Simulation summary

formula	symmetry	system	method	result
MgGeN2	R-3m	C substituting for N, 1 in 14	DFT-LDA	net spin moment of the cell 1 μB; largest spin moment on one atom 0.414 μB
4H-silicon carbide	-	(10-10) surface, hydrogen-terminated film, 5.4 Å thick	PBE0@PBE	electron affinity 1.21 eV